DFT results

K3NaP2O6F2 in P-3m1, (0001) surface by DFT-r2SCAN → surface energy per unit area 0.35 J m-2
Zn2CaP2(10-11) in P-3m1 by DFT-r2SCAN → surface energy per unit area 0.55 J m-2